First-principles data

formula	space group	case	functional	remark	result
initially bare cubic TaN(100), after adsorbing 15.6 O per nm²	-	removal of one surface atom as Ta(g), 0.77 nm² cell	r²SCAN+rVV10	not checked against measurements; a rebuilt layer, which a real surface needn't reach; an upper bound; r2SCAN+rVV10's magnetism here may be an artefact; the slab may be too thin; the starting surface has a lower form	E_removal (easiest site found, any ligands from the surface) 14.56 eV
amorphous In-Ga-Zn-O (In:Ga:Zn = 1:4:1)	-	O atom (bonded to 1 In, 2 Ga and 1 Zn at 1.93 to 2.27 Å), pristine structure from quench run 4	LAK on r²SCAN geometries	such values missed their lab check; a learned potential made the glass	oxygen-17 quadrupolar coupling C_Q 2.31 MHz
Sc–O bond cleavage in Sc(OH)2(H2O)-OSc(OH)2(H2O) (a cluster model of Sc2O3) by HF in aqueous solution	-	1 M etchant, 3 more waters treated explicitly, bond from the metal to the incoming group forms first	LC-ωPBE-D3(BJ)/SMD//B3LYP-D4	this method missed its lab check; includes the metal's uptake of water; the metal may hold too few waters; forms with a further bridge, which can be much lower, were left out	free energy of the pre-reaction complex with respect to the isolated reactants at 25 °C -83.8 kJ/mol; first transition-state free energy referenced to the reactants at infinite separation (scandium–fluorine bond formation, 25 °C) -62.2 kJ/mol; intermediate free energy referenced to the free reactants (bond not yet broken, entering group other than water bonded to the metal, 25 °C) -116.4 kJ/mol; Gibbs energy of the Sc–O cleavage transition state (TS2) at 25 °C measured from the reactants at infinite separation -77.7 kJ/mol
amorphous In-Ga-Zn-O (In:Ga:Zn = 3:1:2)	-	Ga atom (bonded to 5 O; 3.46 Å from the defect) at interstitial H (charge -1; as a hydroxyl; nearest metals Zn at 2.6 Å, In at 2.8 Å, Ga at 2.8 Å, In at 2.8 Å and Zn at 2.9 Å)	r²SCAN	such values missed their lab check; a learned potential made the glass; it may ionize in a larger cell; metals trap two of the electrons, and in HSE06 such forms are almost never as stable as charge +1	⁷¹Ga quadrupole coupling constant (C_Q) -6.9 MHz; asymmetry parameter of the nuclear quadrupole interaction 0.72
2H-molybdenum disulphide	#194	S monovacancy complexed with substitutional Ti on the Mo site, 2H polytype, at the measured lattice, charge 0, atom: Mo with 5 S at 2.32 to 2.39 Å, 2.5 Å from the defect	PBEsol ΔSCF on r²SCAN geometries	such values missed their lab check, which had only other elements; the ground state's spin is unsure	change in molybdenum 3d binding energy from its perfect-crystal value -0.46 eV
O3* → O2* + O* on Ru(10-15) precovered with 2.2 tmm nm⁻²	-	1.35 nm² cell, tmm: trimethylenemethane	optB88-vdW//rev-vdW-DF2	the same calculation in rev-vdW-DF2 missed its lab check on clean surfaces' barriers; the layer has a lower arrangement that the search missed; the layer rearranges into a higher form than its reference, and a lower one may exist; the search may have missed a lower arrangement of the layer; the barrier may be far too high, as the top wasn't joined to the reactant; any barrier to entering the layer is left out; no saddle, as the path falls straight to the products; further bonds break past the saddle	highest energy on the proposed pathway, relative to the vapor-phase reactant -3.58 eV
4H-SiC(11-20) slab with H atoms on the remaining surface sites	-	those unreacted Si-H bonds that were held in place (4 per cell) around the step SiH4(g) → SiH3* + H* (at two bonded surface atoms (bare Si and bare C)), in-plane cell area of 1.1 nm²	finite-field PBEsol	not checked against measurements; the product may have lower forms; each bond is taken as a local mode	total integrated IR intensity of their stretching bands after the step (out-of-plane polarization) 72 km/mol
borophosphosilicate glass with three B and two P to 14 Si (modelled as Si28B6P4O75)	-	reaction Si-O + HBr → Si-Br + H-O of one molecule with one Si-O bond, at one 1.63 Å bond picked as typical, with the attacked Si bonded to 4 O, and the leaving O to 2 Si at an angle of 141° to the bond	r²SCAN+rVV10	not checked against measurements; the glass is a bond-switching model	reactant complex energy with respect to the isolated molecule and the empty glass -0.08 eV
amorphous indium-zinc oxide (2:1 In:Zn)	-	O atom (bonded to 2 In and 2 Zn; 3.06 Å from the defect) at an O vacancy holding one H (charge +1; as H on metal; the missing O was bonded to 3 In; nearest metals In at 2.0 Å, In at 2.3 Å, In at 3.4 Å, In at 3.6 Å and In at 3.8 Å)	r²SCAN	such values missed their lab check; a learned potential made the glass	oxygen-17 quadrupolar coupling C_Q 3.78 MHz; asymmetry parameter of the nuclear quadrupole interaction 0.75
Si dangling bond (backed by three O) with B in place of the Si near the interface of SiO2 on Si(001) (model 2)	-	2.6 Å into the a-SiO2 from interface 1	HSE	one site in one model; shallow levels aren't counted	defect charge stable across the Si bandgap 0.00 e
amorphous indium-gallium oxide (1:2 In:Ga)	-	Ga atom (bonded to 4 O; 3.28 Å from the defect) at an O vacancy with two H 3.5 and 4.1 Å away (charge 0; as two H on metals; the missing O was bonded to 1 In and 2 Ga; the metals nearest to the vacant site are Ga at 2.0 Å, In at 2.0 Å, Ga at 2.3 Å, In at 3.0 Å and In at 3.5 Å)	r²SCAN	not checked against measurements; a learned potential made the glass; with the core hole its sign may differ	Ga 1s BE shift (initial state only) vs. mean Ga BE of the defect-free film -0.12 eV; initial-state Ga 1s core-level shift (CLS) from the same atom's binding energy in the pristine structure -0.37 eV
diamond (carbon)	-	substitutional Si impurity complexed with a substitutional B impurity, charge 0, spin 1/2, about C3v symmetry, nucleus: C with 3 C at 1.52 to 1.53 Å and 1 Si at 1.73 Å, 2.9 Å from the atom with the most spin, mean of 3 alike	DD-PBE0 on HSE06 geometries	-	isotropic ¹³C hyperfine coupling constant 5.65 MHz; dipolar ¹³C hyperfine coupling constant T (A∥ = a_iso + 2T) 3.41 MHz; Voronoi spin population of the atom 0.023 electrons
hydroxylated α-cristobalite SiO2(101) (single silanols, 4.9 OH/nm²)	-	band of the C-C stretch of CH bonded to two C and Hf (the higher in wavenumber of 2 such; 2 modes per cell) at the reacting site before the step O-Hf(C5H5)(NMe2)(OH)* + H2O → O-Hf(C5H5)(OH)2* + HNMe2 (earlier: HfCp(NMe2)3 binds at O-H and loses NMe2 as HNMe2, then H2O replaces the grafted group's NMe2 with OH, releasing HNMe2), in-plane cell area of 1.6 nm²	r²SCAN+rVV10	such values missed their lab check in r2SCAN+rVV10	harmonic band position averaged over modes with intensities as weights 1388 cm-1; harmonic wavenumber after deuteration (H → D) 1358 cm-1
hydroxylated monoclinic HfO2(-111), with 2.3 terminal OH, 2.3 bridging OH and 2.3 H2O per nm²	-	reaction O-H* + GaMe3 → O-GaMe2* + CH4 (first ligand exchange), 1.31 nm² cell	r²SCAN+rVV10	-	zero-point energy correction to the transition-state energy relative to the separated reactants -0.07 eV; change in zero-point energy from the separated reactants to the separated products -0.01 eV
bare Mo(110) surface	-	band of the skeletal bend at CH bonded to two C and three Mo (the 5th highest in wavenumber of 5 such; one mode per cell) at the reacting site after the step Pt(MeCp)Me3 → Pt(MeCp)Me2* + Me*, in-plane cell area of 1.1 nm²	GGA-PBEsol	such values missed their lab check in r2SCAN+rVV10; other bonds also changed, which the equation doesn't show; the product may have lower forms	band position (harmonic approximation) 308 cm-1
amorphous In-Zn oxide (In:Zn = 1:2)	-	In atom (bonded to 5 O and 1 H; to 6 O without the defect; 2.04 Å from the defect) at an O vacancy holding one H (charge -1; as H on metal; the missing O was bonded to 3 In and 1 Zn; nearest metals In at 2.2 Å, In at 2.2 Å, Zn at 2.3 Å, In at 2.3 Å and In at 3.1 Å)	r²SCAN	not checked against measurements; a learned potential made the glass; it may ionize in a larger cell; metals trap two of the electrons, and in HSE06 such forms are almost never as stable as charge +1; without the cell's charged background, about 0.2 eV higher per unit of positive charge; with the core hole its sign may differ	In 1s BE shift (initial state only) vs. mean In BE of the defect-free film 0.04 eV; initial-state In 1s core-level shift (CLS) from the same atom's binding energy in the pristine structure 0.34 eV